a-SiO2 (1 OH per 6 Si, Si36O75H6 supercell), one CO2 molecule, at one cell's lowest site, centred 2.85 Å from the nearest atom of the undisturbed glass, closest contact O to H 1.96 Å; r2SCAN on r2SCAN+rVV10 geometries (remark: not checked against measurements; the glass is a bond-switching model); solution energy E_sol (gas-phase reference, negative = bound) -0.21 eV
SiO2/Si0.75Ge0.25(110) stack with the Si0.75Ge0.25 coherently strained to silicon, Si atom (bonded to 2 Si at 2.33 to 2.35 Å and 2 Ge at 2.36 to 2.37 Å; 2.7 Å into the Si0.75Ge0.25 from the interface) in a stack; PBEsol ΔSCF on HSE06 geometries (remark: atoms' shifts narrowly missed their lab check; one small model of the interface; the frozen core made Si's shifts 12% too large in test molecules); Si 2p core-electron binding energy shift (ΔCEBE), with the Si0.75Ge0.25 interior average set to zero -0.06 eV; initial-state contribution to the Si 2p core-level shift relative to the mean line inside the Si0.75Ge0.25 -0.10 eV; final-state screening component of the Si 2p XPS shift from the mean line in the bulk-like region of the Si0.75Ge0.25 0.04 eV